First-principles data

Formula, Symmetry, Functional, Remark, Lowest optical phonon at the zone centre (negative if imaginary) [cm⁻¹]
ScCoSn, Fmmm, SevenNet-0 (machine-learned potential), doubtful: it relaxed to a cell whose proportions differ from the given one's by over 8%, 63.67
WAlN2, P3m1, GGA-PBE, -, 173.4
Co5Pt, P2/m, PET-OMat-S (machine-learned potential), -, 93.39
HgZnSSe, R3m, GGA-PBEsol, -, 35.47